Simulation summary

Calculations on Mo2YCaO8 (space group I-4) with r2SCAN+U yield a Ca-site V_zz of -1.43 ×10²¹ V/m², a Ca quadrupolar asymmetry parameter η_Q of 0.00, a magnitude of C_Q(Ca) of 1.41 MHz, a highest ν_NQR(Ca) of 0.301 MHz, an Y-site V_zz of 3.25 ×10²¹ V/m² and an Y quadrupolar asymmetry parameter η_Q of 0.00. With r2SCAN, we obtain for Al4CuLa (space group Cmcm) a La-site V_zz of 7.15 ×10²¹ V/m², a La quadrupolar asymmetry parameter η_Q of 0.67, a magnitude of C_Q(La) of 35.6 MHz, a highest ν_NQR(La) of 7.27 MHz, a Cu-site V_zz of 0.91 ×10²¹ V/m² and a Cu quadrupolar asymmetry parameter η_Q of 0.45.